DFT results

At the r²SCAN+rVV10 shifted to the HSE06 gap level, C30H30O6S2 (C2) shows a refractive index at long wavelengths of 1.77, an electronic permittivity of 3.14, a refractive index at 589 nm of 1.81, a birefringence at long wavelengths of 0.133, a birefringence at 589 nm of 0.145 and a Abbe number of 24.
At the r²SCAN+rVV10 shifted to the HSE06 gap level, Tl3CeCl7 (Cm) shows a refractive index at long wavelengths of 2.15, an electronic permittivity of 4.60, a refractive index at 589 nm of 2.88, a birefringence at long wavelengths of 0.084, a birefringence at 589 nm of 0.596 and an onset of direct absorption at 1 per μm of 1.96 eV.